Relaxed structures from a DFT study of N on O's site near the interface of amorphous Al2O3 on amorphous InGa3Zn2O8

They can include metastable forms and reference structures, such as a clean host or a free molecule. Learned potentials proposed many of the starting structures, and made any amorphous part.

A periodic cell (Al52Ga30In10NO157Zn20, net moment 1 μB), relaxed in HSE06:
270
Lattice="11 0 0 0 11 0 0 0 25.3497" pbc="T T T"
Ga 8.371 3.949 0.221
O 7.866 9.373 0.215
O 0.275 9.91 0.27
In 2.529 3.907 0.403
Zn 7.537 0.315 0.697
Zn 3.591 0.689 0.668
O 5.609 7.203 0.697
Ga 5.54 5.25 0.942
Ga 9.582 9.092 0.919
Ga 3.44 7.345 0.975
O 3.684 5.477 1.112
O 8.95 5.501 1.142
O 5.79 3.193 1.194
In 10.979 6.201 1.232
O 1.513 7.727 1.167
O 8.98 2.868 1.595
O 0.338 1.002 1.732
O 2.97 2.312 1.666
Zn 10.928 2.888 1.654
O 3.279 10.128 1.737
Zn 1.435 9.703 1.881
O 8.976 10.549 2.137
O 6.279 0.359 2.188
O 0.745 4.489 2.33
O 9.873 7.807 2.317
Ga 6.043 2.104 2.61
O 3.929 7.825 2.744
O 5.984 5.524 2.777
Zn 8.302 6.418 2.768
Ga 10.284 0.394 3.129
O 7.245 8.008 3.093
Zn 8.681 3.671 3.281
Ga 5.61 7.3 3.314
Ga 2.824 2.028 3.45
Ga 3.846 9.886 3.448
In 7.284 10.014 3.467
O 0.371 9.85 3.584
O 7.277 2.446 3.937
O 4.65 2.55 3.85
Zn 4.773 4.587 3.903
O 0.943 6.74 3.873
Ga 10.706 8.092 3.953
O 2.865 0.366 4.129
Ga 1.257 4.83 4.068
O 9.996 1.84 4.282
O 8.681 5.24 4.304
Zn 2.797 7.144 4.283
O 5.415 9.753 4.377
O 1.756 2.966 4.564
O 3.097 5.22 4.656
O 2.951 8.924 5.003
O 8.615 10.674 4.951
O 5.131 7.217 5.138
Zn 1.597 10.347 5.111
Ga 8.295 1.516 5.212
Ga 5.468 2.456 5.559
O 5.893 4.261 5.616
O 10.018 8.023 5.62
O 0.512 4.706 5.806
Zn 10.682 2.923 5.866
Ga 4.606 8.847 5.955
O 6.628 1.155 6.109
In 7.792 4.978 6.207
Zn 4.79 5.867 6.413
O 8.741 2.85 6.502
In 2.428 3.87 6.506
Zn 10.735 6.343 6.581
O 4.031 2.446 6.727
In 9.102 9.569 6.703
O 0.581 10.296 6.695
O 4.527 10.435 6.975
O 7.08 9.174 7.224
O 0.947 2.489 7.443
Ga 6.293 10.816 7.375
O 9.18 5.713 7.463
O 1.326 7.063 7.462
O 6.297 6.007 7.649
O 3.611 5.088 7.729
Zn 1.472 0.612 7.767
O 4.213 8.039 7.763
Ga 0.855 8.752 7.776
O 8.851 0.251 8.096
Ga 4.421 1.92 8.437
O 10.107 8.814 8.443
In 8.029 2.212 8.492
Ga 3.851 9.776 8.648
O 6.104 1.167 8.689
Zn 2.858 6.695 8.701
In 6.163 7.822 8.77
O 3.132 0.726 8.864
Ga 5.435 4.829 8.941
O 2.035 9.5 8.921
O 7.111 3.988 9.059
Ga 0.364 2.748 9.215
Zn 8.768 5.13 9.236
O 9.645 3.221 9.539
O 4.469 3.296 9.643
O 5.466 9.701 9.615
O 0.252 0.876 9.679
Ga 9.58 10.965 9.809
O 1.59 3.957 9.862
Ga 9.487 7.902 9.898
O 4.85 6.295 9.958
O 7.77 7.3 9.955
Zn 1.923 0.045 10.355
O 10.058 6.236 10.367
Zn 6.272 0.251 10.559
O 8.195 1.032 10.558
O 2.11 6.899 10.645
Ga 3.071 3.345 10.834
O 9.774 9.471 10.962
In 0.713 5.399 11.21
O 2.973 9.805 11.346
O 2.432 1.745 11.508
In 9.155 2.614 11.675
Zn 7.823 6.313 11.736
Ga 4.421 6.365 11.759
Ga 2.195 8.281 11.897
O 3.571 4.656 12.044
O 5.313 1.025 12.071
O 10.971 3.56 12.091
O 8.184 4.458 12.144
O 6.061 6.911 12.409
Zn 3.667 0.159 12.539
O 10.289 1.031 12.728
Ga 1.055 1.534 12.79
Ga 9.849 9.088 12.812
O 8.486 7.841 12.947
O 3.493 7.472 12.983
O 0.622 8.324 12.98
O 0.675 5.656 13.306
Ga 6.196 1.853 13.414
O 1.968 0.07 13.527
Ga 6.734 8.242 13.536
O 8.039 2.094 13.596
O 6.008 3.661 13.705
Zn 4.137 4.142 13.778
Al 7.833 4.093 13.834
O 6.556 10.033 13.788
Al 0.164 4.076 13.862
O 1.38 2.795 14.033
Al 0.724 7.076 14.279
O 9.695 10.005 14.394
Ga 9.434 0.912 14.514
O 9.541 4.033 14.607
O 7.512 5.611 14.802
Al 3.758 7.518 14.821
O 4.217 5.719 15.018
O 5.535 1.363 15.126
O 5.79 7.62 15.099
O 3.393 9.315 15.104
Al 2.037 10.5 15.163
O 2.112 6.837 15.28
O 10.345 7.295 15.32
Al 6.482 10.837 15.324
O 3.335 3.443 15.518
Al 5.892 5.803 15.631
Al 8.787 6.504 15.738
N 10.589 1.905 15.755
Al 1.559 2.526 15.814
O 8.072 0.357 15.912
O 0.88 4.317 15.859
Al 2.563 5.155 15.857
Al 9.97 9.012 15.902
O 0.686 9.695 16.042
O 2.393 0.972 16.059
O 8.301 8.227 16.101
Al 4.836 2.706 16.174
Al 9.825 3.579 16.4
O 5.854 4.146 16.492
O 5.765 9.805 16.532
Al 6.627 8.225 16.749
Al 4.1 9.363 16.747
O 9.043 5.198 16.943
O 8.141 2.888 16.981
O 4.109 7.651 17.015
O 6.747 6.386 17.183
Al 7.368 4.444 17.376
Al 8.044 1.214 17.463
O 2.658 5.319 17.604
O 4.412 1.964 17.677
O 2.943 10.203 17.652
O 1.645 2.59 17.778
Al 1.19 9.642 17.777
Al 2.786 1.039 17.919
Al 2.938 6.99 18.146
O 10.292 9.14 18.137
O 10.419 3.493 18.197
O 1.484 7.974 18.228
O 6.635 0.625 18.343
Al 1.285 4.362 18.334
O 9.484 0.849 18.439
O 6.933 8.546 18.477
O 0.996 0.243 18.591
Al 0.043 1.843 18.565
O 0.213 5.753 18.592
Al 7.343 6.849 18.942
Al 9.558 5.087 18.957
Al 10.843 7.462 18.959
O 7.601 4.805 19.094
O 9.088 6.885 19.087
Al 5.241 1.566 19.219
Al 9.57 10.291 19.337
Al 6.475 10.07 19.402
O 4.808 9.377 19.633
O 3.497 0.95 19.671
O 3.555 6.816 19.77
O 6.062 2.925 20.139
O 1.978 4.273 20.067
O 6.053 6.455 20.099
O 8.075 10.123 20.212
O 0.58 1.926 20.266
Al 1.093 0.174 20.481
Al 6.238 4.715 20.53
O 5.813 0.478 20.631
Al 5.001 7.856 20.619
O 2.196 9.759 20.593
O 9.88 4.718 20.678
O 0.282 7.515 20.678
Al 3.873 10.483 20.673
Al 3.039 5.517 20.819
O 10.539 10.366 20.774
Al 1.412 3.064 21.251
O 4.46 4.612 21.389
Al 6.671 1.832 21.484
Al 0.141 5.846 21.532
Al 1.822 8.168 21.529
O 6.355 8.639 21.557
O 1.898 6.273 21.923
O 3.691 8.222 21.872
Al 7.716 9.605 21.873
O 8.346 2.367 21.974
O 7.277 4.894 22.034
Al 8.963 4.236 22.145
O 1.108 0.419 22.275
O 2.78 2.466 22.257
O 0.514 4.011 22.396
O 4.008 10.949 22.478
Al 10.724 10.2 22.587
Al 4.229 3.401 22.659
O 9.194 9.078 22.706
O 7.205 0.123 22.84
O 5.715 2.464 22.845
O 9.873 6.053 22.762
Al 2.577 0.839 23.042
O 0.908 8.846 23.031
Al 6.657 5.786 23.44
O 5.092 6.419 23.412
Al 8.534 1.382 23.461
Al 9.333 7.496 23.536
Al 4.295 7.935 23.473
Al 5.473 10.828 23.506
O 10.034 0.495 23.866
O 9.327 3.789 23.939
O 7.662 7.133 24.02
Al 0.092 3.986 24.066
O 5.473 9.164 24.118
O 4.115 3.496 24.417
O 2.967 8.043 24.627
O 2.155 0.568 24.692
Al 5.769 2.599 24.767
O 6.7 4.607 24.828
Al 1.13 8.408 24.772
O 5.177 0.871 24.896
O 7.587 1.92 24.863
O 0.974 5.165 25.009
O 10.344 7.721 24.978
Al 6.654 8.207 25.045
O 0.565 2.609 25.064
Al 0.444 0.766 25.216

A periodic cell (Al52Ga30In10NO157Zn20, charge -1), relaxed in HSE06:
270
Lattice="11 0 0 0 11 0 0 0 25.3497" pbc="T T T"
Ga 8.356 3.952 0.221
O 7.846 9.361 0.221
O 0.258 9.905 0.274
In 2.517 3.901 0.386
Zn 3.558 0.682 0.638
Zn 7.492 0.299 0.681
O 5.607 7.203 0.73
Ga 5.526 5.249 0.942
Ga 9.564 9.087 0.921
Ga 3.416 7.34 0.975
O 3.669 5.473 1.103
O 5.764 3.187 1.189
O 8.928 5.504 1.151
In 10.958 6.193 1.215
O 1.491 7.72 1.166
O 8.965 2.873 1.599
Zn 10.915 2.887 1.644
O 0.316 0.997 1.725
O 2.946 2.304 1.654
O 3.256 10.133 1.732
Zn 1.415 9.697 1.883
O 8.958 10.541 2.14
O 6.263 0.356 2.192
O 0.72 4.493 2.333
O 9.861 7.803 2.321
Ga 6.032 2.103 2.607
O 3.904 7.826 2.743
O 5.965 5.518 2.781
Zn 8.292 6.413 2.785
Ga 10.265 0.393 3.127
O 7.235 8.001 3.12
Zn 8.676 3.667 3.29
Ga 5.591 7.299 3.302
Ga 2.812 2.028 3.441
Ga 3.827 9.886 3.444
In 7.271 10.012 3.474
O 0.355 9.849 3.586
O 4.638 2.548 3.849
O 7.264 2.443 3.938
Zn 4.762 4.585 3.916
O 0.934 6.741 3.892
Ga 10.694 8.089 3.958
O 2.849 0.367 4.125
Ga 1.243 4.828 4.07
O 9.982 1.842 4.282
O 8.666 5.233 4.32
Zn 2.789 7.145 4.302
O 5.397 9.751 4.372
O 1.747 2.965 4.56
O 3.082 5.215 4.657
O 2.936 8.932 5.009
O 8.61 10.673 4.952
O 5.097 7.218 5.132
Zn 1.58 10.355 5.114
Ga 8.282 1.513 5.218
Ga 5.459 2.451 5.559
O 5.885 4.258 5.625
O 10.004 8.022 5.627
O 0.502 4.698 5.811
Zn 10.672 2.914 5.882
Ga 4.592 8.852 5.96
O 6.613 1.142 6.101
In 7.785 4.967 6.233
Zn 4.78 5.874 6.422
O 8.733 2.838 6.512
In 2.417 3.864 6.513
Zn 10.727 6.34 6.587
O 4.027 2.448 6.733
In 9.104 9.576 6.714
O 0.555 10.302 6.692
O 4.525 10.439 6.979
O 7.08 9.178 7.221
O 1.321 7.073 7.449
Ga 6.291 10.817 7.392
O 0.943 2.478 7.454
O 9.184 5.697 7.478
O 6.291 6.021 7.647
O 3.594 5.098 7.728
Zn 1.468 0.594 7.796
O 4.209 8.046 7.777
Ga 0.844 8.757 7.777
O 8.855 0.253 8.107
Ga 4.431 1.931 8.445
In 8.047 2.213 8.528
O 10.107 8.832 8.469
O 6.117 1.181 8.694
Zn 2.84 6.694 8.714
Ga 3.851 9.786 8.659
In 6.171 7.83 8.78
O 3.148 0.737 8.877
Ga 5.446 4.84 8.95
O 2.024 9.542 8.894
O 7.12 4.001 9.037
Ga 0.365 2.747 9.233
Zn 8.792 5.12 9.266
O 9.651 3.221 9.565
O 4.474 3.314 9.641
O 5.485 9.723 9.6
O 0.26 0.876 9.698
Ga 9.593 10.954 9.818
O 1.591 3.964 9.86
Ga 9.504 7.924 9.943
O 4.862 6.302 9.966
O 7.782 7.34 9.966
Zn 1.942 0.063 10.381
O 10.063 6.243 10.374
Zn 6.292 0.256 10.578
O 8.221 1.029 10.576
O 2.065 6.913 10.618
Ga 3.073 3.355 10.835
O 9.81 9.491 11.001
In 0.705 5.385 11.234
O 3.001 9.79 11.321
O 2.436 1.752 11.5
In 9.175 2.58 11.767
Zn 7.871 6.334 11.751
Ga 4.471 6.356 11.778
Ga 2.205 8.273 11.888
O 3.564 4.673 12.035
O 5.313 1.045 12.057
O 0.006 3.522 12.121
O 8.229 4.49 12.128
O 6.102 6.929 12.399
Zn 3.695 0.14 12.541
Ga 1.073 1.555 12.808
O 10.308 1.024 12.89
Ga 9.885 9.133 12.879
O 3.516 7.47 12.96
O 8.528 7.87 12.957
O 0.648 8.33 12.993
O 0.669 5.66 13.305
Ga 6.193 1.922 13.383
O 1.991 0.059 13.5
Ga 6.771 8.249 13.539
O 8.009 2.189 13.569
O 5.978 3.73 13.656
O 6.577 10.038 13.744
Zn 4.093 4.134 13.781
Al 7.846 4.102 13.814
Al 0.205 4.079 13.935
O 1.433 2.793 14.045
Al 0.746 7.075 14.29
O 9.765 9.977 14.503
O 9.552 4.034 14.623
Ga 9.668 0.889 14.776
O 7.532 5.622 14.781
Al 3.783 7.519 14.806
O 4.236 5.733 15.007
O 5.549 1.379 15.086
O 5.809 7.622 15.083
O 3.45 9.325 15.069
Al 2.083 10.498 15.142
O 2.146 6.851 15.271
Al 6.518 10.861 15.271
O 10.388 7.262 15.36
O 3.365 3.459 15.514
Al 5.912 5.795 15.604
Al 8.821 6.475 15.725
Al 1.512 2.506 15.834
O 0.918 4.362 15.795
O 8.083 0.386 15.897
Al 2.586 5.156 15.859
O 2.441 0.971 16.032
Al 10.03 8.962 16.003
O 0.785 9.631 16.027
N 10.665 1.853 16.103
O 8.326 8.189 16.1
Al 4.852 2.709 16.151
Al 9.822 3.526 16.406
O 5.878 4.143 16.458
O 5.816 9.813 16.485
Al 6.653 8.218 16.723
Al 4.152 9.376 16.71
O 9.037 5.183 16.948
O 8.129 2.883 17.025
O 4.126 7.67 17.015
O 6.732 6.38 17.176
Al 7.366 4.444 17.377
Al 8.052 1.202 17.466
O 2.66 5.327 17.609
O 3.024 10.214 17.649
O 4.452 1.975 17.66
O 1.721 2.619 17.749
Al 1.282 9.638 17.745
Al 2.819 1.064 17.89
Al 2.96 6.991 18.144
O 10.277 9.119 18.058
Al 0.003 1.772 18.239
O 10.454 3.53 18.197
O 6.627 0.61 18.334
Al 1.279 4.34 18.343
O 1.509 7.985 18.251
O 1.014 0.217 18.513
O 9.42 0.795 18.495
O 6.925 8.548 18.455
O 0.234 5.77 18.598
Al 9.576 5.086 18.924
Al 7.342 6.846 18.921
Al 10.851 7.466 18.938
O 7.585 4.824 19.094
O 9.091 6.893 19.063
Al 5.256 1.572 19.206
Al 9.535 10.24 19.317
Al 6.475 10.079 19.371
O 3.527 0.96 19.649
O 4.831 9.377 19.679
O 3.559 6.812 19.779
O 0.564 1.917 20.114
O 6.057 2.945 20.132
O 1.963 4.271 20.073
O 6.063 6.477 20.108
O 8.05 10.041 20.224
Al 1.043 0.201 20.4
Al 6.244 4.733 20.521
O 5.842 0.496 20.633
Al 4.996 7.852 20.648
O 2.181 9.787 20.58
O 9.856 4.747 20.661
O 0.266 7.538 20.666
O 10.531 10.32 20.733
Al 3.855 10.498 20.654
Al 3.018 5.51 20.817
Al 1.344 3.017 21.184
O 4.453 4.626 21.397
Al 6.665 1.862 21.47
Al 0.117 5.861 21.494
Al 1.805 8.182 21.512
O 6.312 8.595 21.67
O 1.865 6.267 21.912
O 3.657 8.213 21.88
Al 7.684 9.575 21.89
O 8.336 2.361 21.987
O 7.275 4.892 22.037
Al 8.974 4.236 22.14
O 1.057 0.458 22.217
O 2.745 2.466 22.222
O 0.446 3.946 22.365
Al 10.71 10.2 22.546
O 3.986 10.953 22.464
Al 4.199 3.387 22.634
O 9.185 9.071 22.703
O 5.698 2.462 22.838
O 9.877 6.057 22.756
O 7.195 0.092 22.867
Al 2.534 0.839 22.996
O 0.902 8.868 23.024
Al 6.645 5.783 23.437
Al 8.506 1.353 23.459
O 5.082 6.427 23.456
Al 9.322 7.491 23.531
Al 4.28 7.942 23.474
Al 5.451 10.822 23.497
O 10.019 0.484 23.859
O 9.309 3.812 23.95
Al 0.077 3.968 24.045
O 7.655 7.123 24.03
O 5.433 9.172 24.16
O 4.09 3.483 24.398
O 2.946 8.04 24.629
O 2.124 0.556 24.654
Al 5.751 2.598 24.755
O 6.68 4.602 24.83
Al 1.114 8.413 24.764
O 5.161 0.869 24.891
O 7.57 1.913 24.863
O 0.959 5.15 24.994
O 10.333 7.717 24.975
Al 6.631 8.197 25.044
O 0.545 2.6 25.06
Al 0.419 0.758 25.201

A periodic cell (Al52Ga30In10NO157Zn20, charge +3, net moment 2 μB), relaxed in HSE06:
270
Lattice="11 0 0 0 11 0 0 0 25.3497" pbc="T T T"
O 7.863 9.386 0.213
Ga 8.345 3.93 0.256
O 0.297 9.934 0.281
In 2.546 3.919 0.405
Zn 7.417 0.299 0.578
O 5.606 7.209 0.637
Zn 3.625 0.707 0.681
Ga 5.553 5.263 0.927
Ga 9.593 9.127 0.912
Ga 3.468 7.359 0.959
O 3.701 5.487 1.117
O 8.966 5.504 1.087
O 5.838 3.218 1.194
In 10.995 6.224 1.208
O 1.541 7.744 1.165
O 9.013 2.877 1.622
O 3.012 2.334 1.675
Zn 10.954 2.919 1.673
O 3.302 10.148 1.748
O 0.388 1.036 1.756
Zn 1.464 9.697 1.885
O 9.005 10.554 2.135
O 6.277 0.376 2.165
O 0.768 4.526 2.328
O 9.89 7.811 2.303
Ga 6.054 2.113 2.606
Zn 8.319 6.434 2.707
O 3.971 7.84 2.731
O 6.014 5.537 2.757
Ga 10.307 0.408 3.109
O 7.266 8.019 3.062
Zn 8.672 3.687 3.283
Ga 5.641 7.305 3.309
Ga 2.828 2.037 3.447
Ga 3.888 9.925 3.447
In 7.305 10.028 3.398
O 0.384 9.857 3.584
O 4.66 2.564 3.851
Zn 4.779 4.594 3.852
O 0.965 6.769 3.902
Ga 10.714 8.105 3.937
O 7.274 2.45 3.958
Ga 1.272 4.87 4.057
O 2.9 0.39 4.155
Zn 2.825 7.17 4.234
O 10.016 1.824 4.306
O 8.716 5.275 4.27
O 5.455 9.803 4.387
O 1.76 2.983 4.571
O 3.124 5.24 4.658
O 2.989 8.93 4.996
O 8.561 10.688 4.95
O 5.199 7.238 5.138
Zn 1.62 10.333 5.076
Ga 8.318 1.532 5.212
Ga 5.484 2.483 5.546
O 5.905 4.286 5.588
O 10.061 8.052 5.633
Zn 10.717 2.959 5.818
O 0.54 4.738 5.806
Ga 4.647 8.869 5.921
In 7.812 5.018 6.138
O 6.677 1.256 6.218
Zn 4.828 5.864 6.376
O 8.773 2.913 6.485
In 2.468 3.903 6.457
Zn 10.739 6.352 6.563
In 9.055 9.565 6.639
O 4.046 2.464 6.738
O 0.654 10.349 6.701
O 4.543 10.445 6.985
O 7.073 9.173 7.266
Ga 6.306 10.834 7.371
O 0.967 2.572 7.502
O 9.165 5.751 7.455
Zn 1.565 0.715 7.636
O 1.24 7.086 7.58
O 3.628 5.103 7.731
O 6.319 5.953 7.653
O 4.24 8.037 7.719
Ga 0.852 8.819 7.771
O 8.8 0.299 8.005
Ga 4.397 1.913 8.448
In 7.952 2.222 8.374
O 10.078 8.964 8.454
Zn 2.907 6.774 8.579
Ga 3.861 9.753 8.63
O 6.059 1.141 8.739
In 6.168 7.783 8.749
O 3.095 0.723 8.857
Ga 5.386 4.803 8.921
O 2.071 9.417 8.971
Ga 0.285 2.696 9.221
O 7.054 3.93 9.17
Zn 8.666 5.153 9.185
O 9.578 3.189 9.613
O 0.191 0.845 9.682
O 4.343 3.295 9.659
O 5.423 9.614 9.667
Ga 9.556 10.867 9.668
Ga 9.491 7.87 9.806
O 4.907 6.291 9.933
O 7.804 7.18 9.911
Zn 1.863 0.018 10.28
O 1.357 3.818 10.252
O 10.129 6.239 10.303
O 8.146 0.847 10.542
Zn 6.224 0.168 10.556
O 2.355 6.947 10.679
Ga 3.034 3.284 10.937
O 9.756 9.41 10.918
In 0.847 5.633 11.115
O 2.927 9.893 11.371
In 8.91 2.499 11.537
O 2.396 1.69 11.641
Zn 7.781 6.265 11.71
Ga 4.357 6.415 11.68
Ga 2.262 8.357 11.929
O 5.254 1.027 12.053
O 3.514 4.688 12.057
O 8.405 4.426 12.188
O 6.032 6.843 12.41
Zn 3.636 0.161 12.59
O 10.256 1.284 12.69
Ga 9.828 8.918 12.69
O 0.592 8.126 12.829
Ga 1.072 1.325 12.917
O 8.444 7.759 12.928
O 3.547 7.545 12.995
O 0.517 5.42 13.19
Ga 6.091 1.862 13.394
O 7.944 2.011 13.498
Ga 6.699 8.213 13.506
O 6.075 3.684 13.636
Zn 4.271 4.289 13.731
O 1.936 10.917 13.664
Al 7.852 4.118 13.836
O 6.577 10.026 13.763
O 1.202 2.695 14.09
Al 0.704 6.922 14.144
Ga 9.091 0.717 14.249
O 9.737 9.961 14.219
Al 0.199 4.098 14.268
O 9.511 3.959 14.72
O 7.536 5.622 14.788
Al 3.784 7.561 14.832
O 4.272 5.776 15.019
O 5.502 1.375 15.11
O 2.106 6.784 15.133
O 5.866 7.65 15.125
O 10.341 7.213 15.193
O 3.49 9.305 15.175
Al 6.376 10.804 15.311
Al 2.149 10.459 15.356
O 3.422 3.497 15.452
N 10.133 1.745 15.687
Al 5.932 5.866 15.658
Al 10.032 8.964 15.736
Al 1.867 2.614 15.838
O 1.01 4.334 15.834
Al 8.775 6.506 15.767
O 7.992 0.319 15.851
Al 2.677 5.226 15.862
O 2.596 1.037 16.028
O 8.4 8.251 16.117
O 0.659 9.67 16.069
O 0.145 1.346 16.244
Al 4.874 2.708 16.204
Al 9.559 3.576 16.523
O 5.838 4.192 16.476
O 5.781 9.778 16.57
Al 6.733 8.266 16.792
Al 4.145 9.301 16.897
O 7.996 2.844 17.029
O 8.973 5.194 16.977
O 4.083 7.578 17.006
O 6.79 6.412 17.197
Al 7.984 1.125 17.488
Al 7.275 4.462 17.465
O 2.853 10.2 17.531
O 2.695 5.312 17.603
O 4.451 2 17.712
O 1.722 2.641 17.759
Al 1.128 9.606 17.854
Al 2.82 1.043 17.955
O 10.383 3.415 18.109
Al 2.948 6.965 18.194
O 1.497 7.929 18.235
O 10.355 9.119 18.303
O 6.606 0.554 18.373
O 9.475 0.816 18.403
Al 1.356 4.369 18.387
O 6.995 8.543 18.518
O 1.025 0.264 18.593
Al 0.039 1.805 18.566
O 0.205 5.704 18.554
Al 9.56 5.08 19.003
Al 7.365 6.858 19.02
Al 10.861 7.433 19.011
O 7.608 4.788 19.146
O 9.108 6.856 19.125
Al 5.269 1.527 19.257
Al 9.58 10.306 19.393
O 4.723 9.334 19.493
Al 6.463 9.978 19.559
O 3.488 0.917 19.658
O 3.563 6.783 19.801
O 1.998 4.297 20.103
O 6.048 6.424 20.117
O 0.598 1.958 20.243
O 6.107 2.855 20.19
O 8.1 10.241 20.257
Al 1.116 0.194 20.499
O 5.736 0.407 20.644
Al 6.232 4.66 20.578
Al 4.976 7.839 20.564
O 2.179 9.752 20.574
O 9.935 4.697 20.687
O 0.311 7.452 20.718
Al 3.884 10.445 20.678
O 10.558 10.411 20.812
Al 3.07 5.515 20.894
Al 1.438 3.055 21.269
O 6.385 8.767 21.289
O 4.486 4.578 21.398
Al 6.718 1.705 21.564
Al 0.196 5.811 21.605
Al 1.824 8.186 21.555
O 3.721 8.287 21.838
Al 7.731 9.677 21.899
O 8.386 2.394 21.954
O 7.3 4.902 22.041
O 1.95 6.293 21.996
Al 8.966 4.237 22.116
O 1.123 0.469 22.279
O 2.806 2.466 22.257
O 0.567 4.026 22.413
O 3.99 10.944 22.491
Al 10.727 10.256 22.618
Al 4.258 3.374 22.671
O 9.199 9.103 22.724
O 7.137 0.163 22.784
O 9.881 5.991 22.817
O 5.736 2.445 22.866
O 0.916 8.886 23.035
Al 2.59 0.851 23.058
O 5.107 6.45 23.311
Al 6.663 5.803 23.428
Al 9.354 7.498 23.53
Al 4.297 7.952 23.451
Al 5.47 10.852 23.49
Al 8.78 1.744 23.564
O 10.093 0.582 23.907
O 9.363 3.619 23.923
O 7.668 7.16 23.973
O 5.522 9.161 24.031
Al 0.128 3.998 24.079
O 4.138 3.492 24.427
O 2.985 8.069 24.614
O 2.19 0.584 24.711
Al 5.789 2.607 24.766
O 6.717 4.633 24.813
Al 1.149 8.438 24.775
O 5.241 0.853 24.929
O 7.607 1.985 24.878
O 0.99 5.196 25.001
O 10.36 7.747 24.971
Al 6.668 8.221 25.015
O 0.624 2.643 25.091
Al 0.492 0.791 25.251
